4-layer GaS with AbbA BccB CbbC BccB stacking, stacking sequence read from the bottom up, capital letters denote anions by DFT (LDA) (remark: not checked against measurements) -> unit-cell parameter frozen at the single-layer value 3.532 Å, electrostatic potential offset between vacuum plateaus (top minus bottom) -22.9 mV, 2D polarization P_z (+z upward, normal to the layers) -0.203 pC/m
PtSSe over PtSe2 (Se, Pt and S planes from the bottom up) under AbC AbC-to-AbC BcA sliding, stacking sequence read from the bottom up, capital letters denote anions, lattice-matched by strain by DFT (LDA) (remark: not checked against measurements) -> lattice constant a 3.636 Å, shift in the vacuum electrostatic potential step, Δ(V_above − V_below) -20.3 mV, magnitude of ΔP_2D/2 on switching (out-of-plane dipole per unit area) 0.090 pC/m, barrier to interlayer sliding from the AbC AbC stacking order 76.18 meV per unit cell, sliding energy barrier per unit area, starting from AbC AbC stacking 6.653 meV/Å^2, sliding barrier out of AbC BcA stacking 7.96 meV per unit cell
a parallel bilayer of CdCl2 on SnSe2 sliding from AbC AbC to AbC BcA stacking, sites lettered from the bottom, anions in capitals, strained to a common lattice by optB86b-vdW (remark: not checked against measurements) -> lattice constant a 3.827 Å, shift in the vacuum electrostatic potential step, Δ(V_above − V_below) -20.0 mV, magnitude of ΔP_2D/2 on switching (out-of-plane dipole per unit area) 0.089 pC/m
parallel bilayer of GaSe-type InS on ZrSe2 sliding from AbC AbbA to AbC BccB stacking, stacking sequence read from the bottom up, capital letters denote anions, lattice-matched by strain by DFT (LDA) (remark: not checked against measurements) -> lattice constant a 3.757 Å, shift in the vacuum electrostatic potential step, Δ(V_above − V_below) -37.3 mV, magnitude of ΔP_2D/2 on switching (out-of-plane dipole per unit area) 0.165 pC/m, sliding energy barrier per cell from AbC AbbA stacking 33.28 meV per unit cell, area-normalized sliding barrier for sliding away from AbC AbbA stacking 2.723 meV/Å^2, sliding barrier out of AbC BccB stacking 4.91 meV per unit cell
bilayer of boron phosphide on WSSe (Se-W-S from the bottom) sliding from AbA Bc to AbA Ca stacking, stacking sequence read from the bottom up, capital letters denote anions, lattice-matched by strain by DFT (LDA) (remark: not checked against measurements) -> lattice constant a 3.186 Å
bilayer of WSiGeN4 (N-Ge-N-W-N-Si-N from the bottom) on MoSi2N4 sliding from AbBcBbA BcCaCcB to AbBcBbA CaAbAaC stacking, stacking sequence read from the bottom up, capital letters denote anions, lattice-matched by strain by rev-vdW-DF2 (remark: not checked against measurements) -> lattice constant a 2.930 Å, shift in the vacuum electrostatic potential step, Δ(V_above − V_below) -216.2 mV, magnitude of ΔP_2D/2 on switching (out-of-plane dipole per unit area) 0.957 pC/m, peak interlayer shear stress (out of AbBcBbA BcCaCcB stacking) 540 MPa
an α-In2Se3-type monolayer of AlInTe3 (Te-Al-Te-In-Te from the bottom), relaxed from a polar start, fourfold metal below and sixfold above by r2SCAN+rVV10 (remark: another form is lower than the polar one) -> lattice constant a 4.229 Å
WSe2 multilayer of 6 layers in the AbA BcB AbA CaC BcB CaC stacking order, stacking sequence read from the bottom up, capital letters denote anions by optB86b-vdW (remark: not checked against measurements) -> unit-cell parameter frozen at the single-layer value 3.297 Å, electrostatic potential offset between vacuum plateaus (top minus bottom) 50.8 mV, 2D polarization P_z (+z upward, normal to the layers) 0.450 pC/m
antiparallel bilayer of GaSe-type AlSe on HfSe2 sliding from AbC AccA to AbC BaaB stacking, stacking sequence read from the bottom up, capital letters denote anions, lattice-matched by strain by r2SCAN+rVV10 (remark: not checked against measurements) -> lattice constant a 3.745 Å, equibiaxial strain in the HfSe2 layer -0.10 %, biaxial strain of the GaSe-type AlSe layer 0.09 %, shift in the vacuum electrostatic potential step, Δ(V_above − V_below) -66.1 mV, magnitude of ΔP_2D/2 on switching (out-of-plane dipole per unit area) 0.293 pC/m, interlayer binding energy (in AbC AccA stacking) 15.84 meV/Å²
parallel bilayer of CdI2-type ZnCl2 sliding from AbC AbC to AbC BcA stacking, stacking sequence read from the bottom up, capital letters denote anions by rev-vdW-DF2 (remark: not checked against measurements) -> unit-cell parameter frozen at the single-layer value 3.549 Å, τ_max for interlayer sliding out of AbC AbC stacking 218 MPa
parallel bilayer CdCl2, AbC AbC → AbC BcA sliding, stacking sequence read from the bottom up, capital letters denote anions by optB86b-vdW (remark: not checked against measurements) -> unit-cell parameter frozen at the single-layer value 3.819 Å, τ_max for interlayer sliding out of AbC AbC stacking 252 MPa
CuInP2S6-type monolayer of CuLaP2Se6, dipole-up state, relaxation started from a polar geometry by r2SCAN+rVV10 (remark: another form is lower than the polar one) -> lattice constant a 6.601 Å